{"compound": "gaseous Se(NH2)(NEtMe)", "system": "name: amido(ethylmethylamido)selenium", "method": "ωB97X-D3(BJ)", "zero-point vibrational energy [eV]": 3.762}
{"compound": "gaseous Ge(SiCl3)Cl3⁻", "system": "doublet, anion of: trichloro(trichlorosilyl)germane", "method": "ωB97X-D3(BJ)", "zero-point vibrational energy [eV]": 0.257, "lowest harmonic vibrational frequency [1/cm]": 21, "highest harmonic frequency [1/cm]": 571}
{"compound": "gaseous InF3(SMe2)", "system": "name: (dimethyl sulfide)trifluoroindium", "method": "ωB97X-D3(BJ)", "zero-point vibrational energy [eV]": 2.279}
{"compound": "gaseous AlHEt2⁺", "system": "doublet, cation of: diethylhydridoaluminium", "method": "ωB97X-D3(BJ)", "zero-point vibrational energy [eV]": 3.654}
{"compound": "gaseous GaCl2(OPh)⁻", "system": "doublet, anion of: dichloro(phenoxo)gallium", "method": "ωB97X-D3(BJ)", "zero-point vibrational energy [eV]": 2.632}
{"compound": "gaseous YFCl2", "system": "name: dichlorofluoroyttrium", "method": "ωB97X-D3(BJ)", "zero-point vibrational energy [eV]": 0.099}
{"compound": "gaseous SiCl2(NMe3)⁻", "system": "doublet, in loosely held pieces, anion of: dichloro(trimethylamine)silicon", "method": "ωB97X-D3(BJ)", "zero-point vibrational energy [eV]": 3.454}
{"compound": "gaseous LaOBr", "system": "name: bromooxolanthanum", "method": "ωB97X-D3(BJ)", "zero-point vibrational energy [eV]": 0.072}
{"compound": "gaseous RuHCl3⁺", "system": "doublet, rearranged, cation of: trichlorohydridoruthenium", "method": "ωB97X-D3(BJ)", "remark": "a ground state's spin is unsure", "zero-point vibrational energy [eV]": 0.329, "lowest harmonic vibrational frequency [1/cm]": 98, "highest harmonic frequency [1/cm]": 2844}
{"compound": "gaseous AlMe2(O2CH)", "system": "name: (formato)dimethylaluminium", "method": "ωB97X-D3(BJ)", "zero-point vibrational energy [eV]": 2.625}
{"compound": "gaseous RhO3", "system": "name: rhodium trioxide", "method": "ωB97X-D3(BJ)", "zero-point vibrational energy [eV]": 0.189}
{"compound": "gaseous MoO2(NMe2)⁺", "system": "singlet, cation of: (dimethylamido)dioxomolybdenum", "method": "ωB97X-D3(BJ)", "zero-point vibrational energy [eV]": 2.441}